r2SCAN ΔSCF on r2SCAN+rVV10 geometries predicts that a surface Al atom (bonded to 5 O, and to Cl of the adsorbate; 2.0 Å below the adsorbate-free surface's top heavy atom) beside intact adsorbed ZrCl4 on a-Al2O3 (7.2 OH/nm²) (adsorbed at a surface density of 0.90 × 10¹⁴ per cm²) (remark: its lab check passed, but had no case like this; one small patch, and a learned potential made the glass; the surface is metastable, as it has a lower form; a bond of the surface opens) has an EB(Al 2p3/2) − EB(substrate Al 2p3/2) of 0.59 eV, an initial-state contribution to the Al 2p3/2 core-level shift relative to the substrate peak of 0.66 eV and a screening component of the substrate-referenced aluminum 2p3/2 binding-energy shift of -0.07 eV.